Calculated properties

When the (001) KGaSe2 surface (space group C2/c) (5.4 Å thick) is calculated with HISS, the calculated E_g is 3.81 eV.
We ran HSE06 on VPt (space group P4/mmm) and found that its calculated E_g is 0.00 eV.